Computed values

r²SCAN+D3(BJ)-ATM predicts that O8 Si3 W1 (space group Immm) has an enthalpy of formation of -2.5 eV/atom.

DFT (r2SCAN) predicts that Au3Cu (space group Cmmm) has an enthalpy of formation of 0.0 eV/atom. Measurements on Au3Cu (phase not stated) find a formation enthalpy of -16.1 kJ/mol (298 K).

SevenNet-l3i5 (machine-learned potential) gives C3 N6 Sc2 (space group R-3c) an enthalpy of formation of -0.8 eV/atom.

DFT-PBEsol predicts that NiPt3As8 (nickel platinum arsenide) (space group R-3) has an enthalpy of formation of -0.5 eV/atom.

DFT-PBEsol predicts that La2Ag3AuSi4 (lanthanum silver gold silicide) (space group C222) has an enthalpy of formation of -0.6 eV/atom.

DFT (r2SCAN) predicts that Ge4 S4 Se1 Te1 (space group P1) has an enthalpy of formation of -0.2 eV/atom.

DFT (LDA) gives Al1 B2 Ga2 N5 (space group R3m) (remark: doubtful: it includes the strain energy of another functional's geometry) an enthalpy of formation of -1.0 eV/atom.

DFT (r2SCAN) predicts that Ti3Mo5 (space group Cmmm) has an enthalpy of formation of -0.1 eV/atom.

DFT (r2SCAN) gives Mg2AgInSe4 (space group Cm) an enthalpy of formation of -1.0 eV/atom.

mBEEF predicts that Y2Ir2In (space group Immm) has an enthalpy of formation of -0.8 eV/atom.

OFR2 gives the Mn-Au compound MnAu2 (space group I4/mmm) an enthalpy of formation of -0.2 eV/atom.

DFT (LDA) predicts that Ti2Zr3WC3 (space group P3m1) has an enthalpy of formation of -0.5 eV/atom.

RPA@r²SCAN predicts that the V-Mn-Al compound VMnAl (space group I4mm) has an enthalpy of formation of -0.3 eV/atom.

rVV10 gives CaZn3Se4 (calcium zinc selenide) (space group P-43m) (remark: doubtful: it includes the strain energy of another functional's geometry) an enthalpy of formation of -0.9 eV/atom.

optB88-vdW gives Ca1 N4 P2 (space group Cc) (remark: doubtful: it includes the strain energy of another functional's geometry) an enthalpy of formation of -1.1 eV/atom.

DFT (r2SCAN) predicts that Pb3Ge7 (lead germanide) (space group R3m) has an enthalpy of formation of 0.2 eV/atom.

hybrid DFT (HSE06) gives Al1 F1 O4 Sr3 (space group I4/mcm) (remark: doubtful: it includes the strain energy of another functional's geometry) an enthalpy of formation of -3.2 eV/atom.

hybrid DFT (HSE06) gives BaCaH2O2At2 (space group Cm) an enthalpy of formation of -2.0 eV/atom.

DFT (r2SCAN) gives N2 Si1 Sr1 (space group I-42d) an enthalpy of formation of -1.3 eV/atom.

AM05 predicts that Cu2 Hg1 Se3 Sn1 Te1 (space group Cm) (remark: doubtful: it includes the strain energy of another functional's geometry) has an enthalpy of formation of -0.2 eV/atom.

DFT (LDA) gives AgInSn (space group P42/mmc) an enthalpy of formation of 0.0 eV/atom.

MACE-MPA-0+D3(BJ) (machine-learned potential) predicts that K2CuIrH6 (potassium copper iridium hydride) (space group P-3m1) has an enthalpy of formation of -0.3 eV/atom.

AM05 predicts that Mg4BiSbN6 (space group Cm) has an enthalpy of formation of -0.3 eV/atom.

PET-OMat-S (machine-learned potential) predicts that Zr3VP4 (zirconium vanadium phosphide) (space group P3m1) has an enthalpy of formation of -1.2 eV/atom.